According to DFT-r2SCAN, AgScSnS4 [Imma] (at 300 K) has a third- to second-order force ratio F3/F2 in percent at classical thermal displacements of 20, a percentage contribution of four-phonon processes to the scattering of heat-carrying phonons of 10 and a percentage contribution of tunneling to thermal conductivity of 11. At the DFT-r2SCAN level, wurtz-stannite Ag2ZnSiS4 (300 K) shows a third- to second-order force ratio F3/F2 in percent at classical thermal displacements of 21, a percentage contribution of four-phonon processes to the scattering of heat-carrying phonons of 28 and a percentage contribution of tunneling to thermal conductivity of 14.